Calculated properties

When kyanite-type Al2GeO5 is calculated with DFT (r2SCAN), the O 2p electron count per atom (filled states) is 5.1 and the centre of gravity of the occupied O 2p states with respect to the top of the valence band is -2.69 eV.

When chromium nitride (Pmmn) is calculated with DFT (r2SCAN), the Cr 3d electron count per atom (filled states) is 4.5, the band center ε_3d − EF of occupied Cr states is -3.18 eV, the N 2p electron count per atom (filled states) is 4.1 and the band center ε_2p − EF of occupied N states is -5.38 eV.

We ran r²SCAN+rVV10 on Cs2SnIBr3 (I4mm) and found that its Cs 5p electron count per atom (filled states) is 6.0, its centre of gravity of the occupied Cs 5p states with respect to the top of the valence band is -8.87 eV, its Sn 5s electron count per atom (filled states) is 1.9, its centre of gravity of the occupied Sn 5s states with respect to the top of the valence band is -5.98 eV, its Sn 5p electron count per atom (filled states) is 1.6 and its I 5p electron count per atom (filled states) is 5.6.

We ran r²SCAN+rVV10 on Ce2KRb3Se6 (C2/m) and found that its Rb 4p electron count per atom (filled states) is 6.0, its centre of gravity of the occupied Rb 4p states with respect to the top of the valence band is -10.44 eV, its K 3p electron count per atom (filled states) is 6.0, its centre of gravity of the occupied K 3p states with respect to the top of the valence band is -12.57 eV, its Ce 5d electron count per atom (filled states) is 2.1 and its Ce 4f electron count per atom (filled states) is 1.0.

We ran r²SCAN+rVV10 on C2H12Cl4N6Zn (P-1) and found that its Zn 3d electron count per atom (filled states) is 10, its centre of gravity of the occupied Zn 3d states with respect to the top of the valence band is -4.74 eV, its C 2p electron count per atom (filled states) is 1.8, its centre of gravity of the occupied C 2p states with respect to the top of the valence band is -6.16 eV, its N 2p electron count per atom (filled states) is 4.2 and its centre of gravity of the occupied N 2p states with respect to the top of the valence band is -5.02 eV.

We ran DFT (r2SCAN) on TaYCa2N4 (P2/m) and found that its Y 4d electron count per atom (filled states) is 1.5, its centre of gravity of the occupied Y 4d states with respect to the top of the valence band is -2.60 eV, its Ta 5d electron count per atom (filled states) is 2.7, its centre of gravity of the occupied Ta 5d states with respect to the top of the valence band is -3.45 eV, its N 2p electron count per atom (filled states) is 4.4 and its centre of gravity of the occupied N 2p states with respect to the top of the valence band is -2.38 eV.

We ran DFT (r2SCAN) on PtNb6Ti2 (C2/m) and found that its Ti 3d electron count per atom (filled states) is 2.8, its band center ε_3d − EF of occupied Ti states is -1.36 eV, its Nb 4d electron count per atom (filled states) is 4.3, its band center ε_4d − EF of occupied Nb states is -1.77 eV, its Pt 5d electron count per atom (filled states) is 8.7 and its band center ε_5d − EF of occupied Pt states is -4.30 eV.

When Bi3Sc4Te (Cmmm) is calculated with r²SCAN+rVV10, the Sc 3d electron count per atom (filled states) is 1.8, the band center ε_3d − EF of occupied Sc states is -2.59 eV, the Bi 6s electron count per atom (filled states) is 1.7, the band center ε_6s − EF of occupied Bi states is -11.45 eV, the Bi 6p electron count per atom (filled states) is 4.0 and the band center ε_6p − EF of occupied Bi states is -2.92 eV.

We ran DFT (r2SCAN) on CaB4Se7 (Pmn21) and found that its B 2p electron count per atom (filled states) is 2.4, its Se 4p electron count per atom (filled states) is 4.3 and its centre of gravity of the occupied Se 4p states with respect to the top of the valence band is -2.91 eV.

We ran DFT (r2SCAN) on Pd4Li3Sb (I4/mmm) and found that its Pd 4d electron count per atom (filled states) is 9.5, its band center ε_4d − EF of occupied Pd states is -3.03 eV, its Sb 5s electron count per atom (filled states) is 1.5, its band center ε_5s − EF of occupied Sb states is -10.40 eV, its Sb 5p electron count per atom (filled states) is 3.5 and its band center ε_5p − EF of occupied Sb states is -4.49 eV.

When Y2Pt2In3 (C2/m) is calculated with DFT (r2SCAN), the In 5p electron count per atom (filled states) is 2.2 and the band center ε_5p − EF of occupied In states is -3.16 eV.

We ran DFT (r2SCAN) on Sc3RuPt2Ge3 (Amm2) and found that its Sc 3d electron count per atom (filled states) is 1.9, its band center ε_3d − EF of occupied Sc states is -2.36 eV, its Ru 4d electron count per atom (filled states) is 7.5, its band center ε_4d − EF of occupied Ru states is -2.38 eV, its Pt 5d electron count per atom (filled states) is 8.9 and its band center ε_5d − EF of occupied Pt states is -4.06 eV.

We ran r²SCAN+U on VScMgO4 (C2/m) and found that its Sc 3d electron count per atom (filled states) is 1.2, its centre of gravity of the occupied Sc 3d states with respect to the top of the valence band is -4.36 eV, its V 3d electron count per atom (filled states) is 3.1, its centre of gravity of the occupied V 3d states with respect to the top of the valence band is -2.25 eV, its O 2p electron count per atom (filled states) is 5.1 and its centre of gravity of the occupied O 2p states with respect to the top of the valence band is -3.95 eV.

We ran r²SCAN+rVV10 on In3SiF7 (Cm) and found that its In 5s electron count per atom (filled states) is 1.7, its centre of gravity of the occupied In 5s states with respect to the top of the valence band is -1.94 eV, its In 5p electron count per atom (filled states) is 0.6, its centre of gravity of the occupied In 5p states with respect to the top of the valence band is -3.86 eV, its Si 3p electron count per atom (filled states) is 0.7 and its centre of gravity of the occupied Si 3p states with respect to the top of the valence band is -7.58 eV.

We ran DFT (r2SCAN) on BaN3Cl (P21/m) and found that its Ba 5p electron count per atom (filled states) is 6.0, its centre of gravity of the occupied Ba 5p states with respect to the top of the valence band is -10.95 eV, its N 2p electron count per atom (filled states) is 3.3, its centre of gravity of the occupied N 2p states with respect to the top of the valence band is -3.94 eV, its Cl 3p electron count per atom (filled states) is 5.8 and its centre of gravity of the occupied Cl 3p states with respect to the top of the valence band is -1.56 eV.

When FeAgNaF6 (P42nm) is calculated with r²SCAN+U, the Ag 4d electron count per atom (filled states) is 9.3, the centre of gravity of the occupied Ag 4d states with respect to the top of the valence band is -2.41 eV, the Fe 3d electron count per atom (filled states) is 5.5, the centre of gravity of the occupied Fe 3d states with respect to the top of the valence band is -6.01 eV, the F 2p electron count per atom (filled states) is 5.7 and the centre of gravity of the occupied F 2p states with respect to the top of the valence band is -3.18 eV.

When La2NI2Br (C2/m) is calculated with r²SCAN+rVV10, the I 5p electron count per atom (filled states) is 5.2, the centre of gravity of the occupied I 5p states with respect to the top of the valence band is -1.55 eV, the Br 4p electron count per atom (filled states) is 5.3 and the centre of gravity of the occupied Br 4p states with respect to the top of the valence band is -2.86 eV.

We ran r²SCAN+rVV10 on AgCuHgSnSe4 (I-4) and found that its Sn 5s electron count per atom (filled states) is 1.3, its band center ε_5s − EF of occupied Sn states is -8.52 eV, its Sn 5p electron count per atom (filled states) is 2.0, its Se 4p electron count per atom (filled states) is 4.7 and its band center ε_4p − EF of occupied Se states is -3.36 eV.

When EuFeOSe (P4/nmm) is calculated with DFT (r2SCAN), the Eu 5d electron count per atom (filled states) is 1.2, the band center ε_5d − EF of occupied Eu states is -3.71 eV, the Eu 4f electron count per atom (filled states) is 6.4, the band center ε_4f − EF of occupied Eu states is -0.87 eV, the Fe 3d electron count per atom (filled states) is 6.6 and the band center ε_3d − EF of occupied Fe states is -2.91 eV.

When BaFeCr2O8 (P-1) is calculated with r²SCAN+U, the O 2p electron count per atom (filled states) is 4.8 and the centre of gravity of the occupied O 2p states with respect to the top of the valence band is -4.08 eV.

When ScAg2Cs3F9 (P-3m1) is calculated with DFT (r2SCAN), the F 2p electron count per atom (filled states) is 5.7 and the band center ε_2p − EF of occupied F states is -3.82 eV.

We ran DFT (r2SCAN) on GaCu4Ni15 (P4/mmm) and found that its Ni 3d electron count per atom (filled states) is 8.9, its band center ε_3d − EF of occupied Ni states is -1.95 eV, its Cu 3d electron count per atom (filled states) is 9.7, its band center ε_3d − EF of occupied Cu states is -3.10 eV, its Ga 4s electron count per atom (filled states) is 1.3 and its band center ε_4s − EF of occupied Ga states is -7.75 eV.

When K2ICl (R-3m) is calculated with r²SCAN+rVV10, the K 3p electron count per atom (filled states) is 6.0, the centre of gravity of the occupied K 3p states with respect to the top of the valence band is -12.33 eV, the I 5p electron count per atom (filled states) is 5.7, the centre of gravity of the occupied I 5p states with respect to the top of the valence band is -0.66 eV, the Cl 3p electron count per atom (filled states) is 5.8 and the centre of gravity of the occupied Cl 3p states with respect to the top of the valence band is -1.84 eV.

We ran DFT (r2SCAN) on AuRhRuNb (Pmmm) and found that its Au 5d electron count per atom (filled states) is 9.4 and its band center ε_5d − EF of occupied Au states is -5.63 eV.

We ran DFT (r2SCAN) on La2MgRh4Ge3 (P-4m2) and found that its Ge 4s electron count per atom (filled states) is 1.4, its band center ε_4s − EF of occupied Ge states is -9.21 eV, its Ge 4p electron count per atom (filled states) is 2.8 and its band center ε_4p − EF of occupied Ge states is -3.42 eV.

When Cs3NaTh2Te6 (C2/m) is calculated with r²SCAN+rVV10, the Cs 5p electron count per atom (filled states) is 6.0, the centre of gravity of the occupied Cs 5p states with respect to the top of the valence band is -8.53 eV, the Th 6d electron count per atom (filled states) is 2.4, the Th 5f electron count per atom (filled states) is 0.6, the centre of gravity of the occupied Th 5f states with respect to the top of the valence band is -0.96 eV and the Te 5s electron count per atom (filled states) is 1.7.

We ran DFT (r2SCAN) on V2CrTe3Se (Cm) and found that its Te 5p electron count per atom (filled states) is 4.5, its band center ε_5p − EF of occupied Te states is -3.04 eV, its Se 4p electron count per atom (filled states) is 4.7 and its band center ε_4p − EF of occupied Se states is -3.74 eV.

We ran r²SCAN+U on MnZnF5 (P21/c) and found that its Zn 3d electron count per atom (filled states) is 9.9, its centre of gravity of the occupied Zn 3d states with respect to the top of the valence band is -3.76 eV, its Mn 3d electron count per atom (filled states) is 4.7, its centre of gravity of the occupied Mn 3d states with respect to the top of the valence band is -3.24 eV, its F 2p electron count per atom (filled states) is 5.7 and its centre of gravity of the occupied F 2p states with respect to the top of the valence band is -3.43 eV.

We ran DFT (r2SCAN) on Ti4BBi2 (I4/mcm) and found that its Ti 3d electron count per atom (filled states) is 2.9, its band center ε_3d − EF of occupied Ti states is -1.66 eV, its B 2p electron count per atom (filled states) is 2.6, its band center ε_2p − EF of occupied B states is -3.00 eV, its Bi 6s electron count per atom (filled states) is 1.7 and its band center ε_6s − EF of occupied Bi states is -11.42 eV.

We ran DFT (r2SCAN) on ZrHf (P-6m2) and found that its Hf 5d electron count per atom (filled states) is 3.0, its band center ε_5d − EF of occupied Hf states is -1.67 eV, its Zr 4d electron count per atom (filled states) is 3.1 and its band center ε_4d − EF of occupied Zr states is -1.64 eV.

When CrAcSrO4 (I4mm) is calculated with r²SCAN+U, the Cr 3d electron count per atom (filled states) is 4.1, the centre of gravity of the occupied Cr 3d states with respect to the top of the valence band is -2.31 eV, the Ac 6d electron count per atom (filled states) is 1.1, the centre of gravity of the occupied Ac 6d states with respect to the top of the valence band is -3.24 eV, the Ac 5f electron count per atom (filled states) is 0.4 and the centre of gravity of the occupied Ac 5f states with respect to the top of the valence band is -2.76 eV.

We ran DFT (r2SCAN) on SnPdMgSc (F-43m) and found that its Sc 3d electron count per atom (filled states) is 2.0, its band center ε_3d − EF of occupied Sc states is -2.20 eV, its Pd 4d electron count per atom (filled states) is 9.5, its band center ε_4d − EF of occupied Pd states is -3.17 eV, its Sn 5s electron count per atom (filled states) is 1.5 and its band center ε_5s − EF of occupied Sn states is -8.15 eV.